First-principles data

* Y3Au7Si4 in C2/m: r²SCAN Drude plasma frequency 3.53 eV, Fermi velocity v_F (rms) 5.68 ×10⁵ m/s, ρ_0λ product 23.7 ×10⁻¹⁶ Ω m², smallest principal plasma frequency 2.96 eV, largest principal plasma frequency 4.14 eV, product of bulk resistivity and mean free path (ρ_0λ) along the optimal axis 17.8 ×10⁻¹⁶ Ω m²
* lishizhenite (ZnFe2(SO4)4·14H2O): r2SCAN+U+rVV10 electron effective mass m_n* (density of states) 28 m₀, electron effective density of states (Nc) at 300 K 3.7e+21 cm⁻³, energy separation to the next conduction band of the same spin 0.03 eV, effective mass (holes) 11 m₀, hole DOS effective mass 7.2 m₀, effective valence band density of states (300 K) 4.9e+20 cm⁻³